compound & case & method & remark & dissociation energy for loss of one atom as an isolated adatom [eV] \\
\hline
Mn_5 cluster on uncovered β-Si$_3$N$_4$(0001) & lowest form found, unreacted with the surface & rev-vdW-DF2 & the same calculation in r2SCAN+rVV10 missed its lab check; an atom lies within the surface; the surface is metastable, as it has a lower form & -0.65 \\